DFT results

hydroxylated monoclinic HfO₂(1̄11) surface (2.3 terminal OH/nm², 2.3 bridging OH/nm²), S atom (bonded to O and Hf of the surface) of adsorbed atomic S, adsorbed at a surface density of 0.76 × 10¹⁴ per cm²
functional: r2SCAN ΔSCF on r2SCAN+rVV10 geometries
remark: its lab check passed, but had no case like this; a bond of the surface opens
S 2p3/2 binding energy (referenced to the vacuum level of the adsorbate-free surface, calibrated to one measured line): 167.50 eV

amorphous Si₂N₂O terminated with 1.7 NH₂, 3.4 OH and 3.4 NH per nm², S atom (in CH3O3S, which has no bond to the surface; bonded to 3 O and C; accepting an H bond from N) of reacted MeSO3H (split into CH3O3S (with no bond to the surface) and H (on N)), adsorbed at a surface density of 0.85 × 10¹⁴ per cm²
functional: r2SCAN ΔSCF on r2SCAN+rVV10 geometries
remark: its lab check passed, but had no case like this; one small patch, and a learned potential made the glass; the surface is metastable, as it has a lower form; other products may be lower
S 2p3/2 binding energy (referenced to the vacuum level of the adsorbate-free surface, calibrated to one measured line): 172.51 eV

pristine wurtzite ZnO(101̄0), S atom (in C2H5S; bonded to C, and to Zn of the surface; accepting an H bond from O) of reacted EtSH (split into C2H5S (on Zn) and H (on O)), adsorbed at a surface density of 0.75 × 10¹⁴ per cm²
functional: HSE06 ΔSCF on r2SCAN+rVV10 geometries
remark: its lab check passed, but had no case like this; other products may be lower
S 2p3/2 binding energy (referenced to the vacuum level of the adsorbate-free surface, calibrated to one measured line): 166.61 eV

4H-SiC (112̄0), clean, S atom (in C2H5S; bonded to C, and to Si of the surface) of reacted EtSH (split into C2H5S (on Si) and H (on C)), adsorbed at a surface density of 0.93 × 10¹⁴ per cm²
functional: HSE06 ΔSCF on r2SCAN+rVV10 geometries
remark: its lab check passed, but had no case like this; other products may be lower
S 2p3/2 binding energy (referenced to the vacuum level of the adsorbate-free surface, calibrated to one measured line): 166.99 eV